C_Si near the 4H-SiC(11̄00)/SiO₂ interface, 2.1 Å into the 4H-SiC from interface 2, at a site bonded to 4 C by TASK (remark: one site in one model; shallow levels aren't counted) → stable charge across the gap of 4H-SiC 0.00 e